Computed values

Calculations on an O atom (neighbours Zn at 1.89 Å (which has 4 O), Zn at 1.99 Å (4 O), Zn at 2.01 Å (4 O), In at 2.21 Å (5 O); 3.47 Å from the defect) at an O vacancy holding one H (charge 0; as H on metal; the missing O was bonded to 3 In; nearest metals In at 1.8 Å, In at 2.0 Å, In at 2.2 Å, Zn at 3.1 Å and Zn at 3.3 Å) in reduced-density amorphous InGaZnO$_4$ (ρ = 4.75 g cm⁻³) with LAK on r2SCAN geometries (remark: not checked against measurements; a learned potential made the glass; it may ionize in a larger cell; this form is never the stable one in HSE06) yield a ¹⁷O isotropic hyperfine coupling constant of -36.3 MHz, a principal ¹⁷O hyperfine coupling constant of smallest magnitude of -30.0 MHz, a principal value of A(¹⁷O) with the second-largest magnitude of -30.1 MHz and a ¹⁷O hyperfine coupling A$_{zz}$ (largest-magnitude principal value) of -48.9 MHz.